crystal	symmetry	case	theory	remark	result
a free-standing (-111) film of 6 cation layers cut from monoclinic (P21/c) Hf0.5Zr0.5O2	-	Hf and Zr in alternate planes, bare, doped with 2 Gd for Hf and 1 O vacancy per 44 Å² cell, dopants in the outermost cation layer	r2SCAN+rVV10	not checked against measurements	mean effective coordination number of Gd 5.45; mean bond length of Gd 2.272 Å; mean Bader charge of Gd 2.11 e; shortest distance from Gd to Gd 3.52 Å; shortest distance from Gd to O vacancy 2.10 Å; mean change in the bond vectors far from the dopants 0.01 Å
NiAl (nickel monoaluminide)	Pm-3m	[010]-oriented step edge on the aluminum-terminated (100) face, unreconstructed single-layer step, vicinal (301) surface, terrace width 8.6 Å, second most stable edge termination in PBEsol at mid-range chemical potentials, lowest-coordinated atom Al (CN 6), 0.5 excess Al atoms per period relative to bulk and terraces	r2SCAN+rVV10 on rescaled PBEsol geometries	such dipoles came out smaller than the few measured ones	step dipole moment per period (positive if it lowers the work function) -0.152 D
gaseous BMe2(NH3)	-	name: amminedimethylboron	ωB97M-V//ωB97X-D3(BJ)	not checked against measurements	vertical ionization energy 5.34 eV; adiabatic ionization energy 4.44 eV
isolated Te⁰–Ta⁰ atom pair	-	collision treated classically, repulsive wall only, lowest state found, as a function of relative translational energy	scalar-relativistic CCSD(T)	not checked against measurements	momentum-transfer cross section (at 100 eV) 5.75 Å²